Calculated properties

[HSE06 hybrid DFT] m-hafnium dioxide, Cu_i-Zr_Hf complex, in its lowest form at each charge (remark: the supercell may bias an open shell's anisotropy; not checked against measurements): formation enthalpy change ΔHf of the defect (q = +2, EF = E_VBM) at -1.5% hydrostatic volumetric strain = 132 meV, formation enthalpy change ΔHf of the defect (q = +2, EF = E_VBM) at +1.5% hydrostatic volumetric strain = -158 meV, formation enthalpy change of the defect in charge state +2 with -2% equibiaxial strain in the (001) plane, Fermi energy at the valence-band edge = 201 meV, formation enthalpy change of the defect in charge state +2 with +2% equibiaxial strain in the (001) plane, Fermi energy at the valence-band edge = -262 meV, strain-induced shift in formation energy for charge state q = +2 with EF at the valence band maximum, uniaxial stress along [100], ε = -1% = 31 meV, strain-induced shift in formation energy for charge state q = +2 with EF at the valence band maximum, uniaxial stress along [100], ε = +1% = -37 meV
[HSE06 hybrid DFT] hexagonal lanthanum(III) oxide in P-3m1, no. 164, v_O-Y_La complex, in its lowest form at each charge (remark: the supercell may bias an open shell's anisotropy; not checked against measurements): formation enthalpy change ΔHf of the defect (q = +1, EF = E_VBM) at -1.5% hydrostatic volumetric strain = -23 meV, formation enthalpy change ΔHf of the defect (q = +1, EF = E_VBM) at +1.5% hydrostatic volumetric strain = 13 meV, formation enthalpy change of the defect in charge state +1 with -2% equibiaxial strain in the (001) plane, Fermi energy at the valence-band edge = 13 meV, formation enthalpy change of the defect in charge state +1 with +2% equibiaxial strain in the (001) plane, Fermi energy at the valence-band edge = 62 meV, formation enthalpy change of the defect in charge state +1 with uniaxial loading along [100] to -1% strain, preferred orientation, Fermi energy at the valence-band edge = 24 meV, formation enthalpy change of the defect in charge state +1 with uniaxial loading along [100] to +1% strain, preferred orientation, Fermi energy at the valence-band edge = 12 meV
[HSE06 hybrid DFT] 4H-SiC in P63mc, C on Si's site next to S on C's site, in its lowest form at each charge (remark: not checked against measurements): formation enthalpy change ΔHf of the defect (q = +1, EF = E_VBM) at -1.5% hydrostatic volumetric strain = 33 meV, formation enthalpy change ΔHf of the defect (q = +1, EF = E_VBM) at +1.5% hydrostatic volumetric strain = -36 meV, formation enthalpy change of the defect in charge state +1 with -2% equibiaxial strain in the (001) plane, Fermi energy at the valence-band edge = 261 meV, formation enthalpy change of the defect in charge state +1 with +2% equibiaxial strain in the (001) plane, Fermi energy at the valence-band edge = -131 meV, formation enthalpy change of the defect in charge state +1 with uniaxial loading along [100] to -1% strain, preferred orientation, Fermi energy at the valence-band edge = 18 meV, formation enthalpy change of the defect in charge state +1 with uniaxial loading along [100] to +1% strain, preferred orientation, Fermi energy at the valence-band edge = -52 meV
[HSE06 hybrid DFT] theta-aluminium oxide in C2/m, no. 12, v_O-Ga_Al complex, in its lowest form at each charge (remark: not checked against measurements): hydrostatic strain-induced shift in formation energy for charge state q = 0 at ΔV/V = -1.5% = -5 meV, hydrostatic strain-induced shift in formation energy for charge state q = 0 at ΔV/V = +1.5% = -3 meV, change in defect formation energy at -2% biaxial strain in the (001) plane for charge state 0 = -91 meV, change in defect formation energy at +2% biaxial strain in the (001) plane for charge state 0 = 49 meV, strain-induced shift in formation energy for charge state q = 0, uniaxial stress along [100], ε = -1% = 35 meV, strain-induced shift in formation energy for charge state q = 0, uniaxial stress along [100], ε = +1% = -42 meV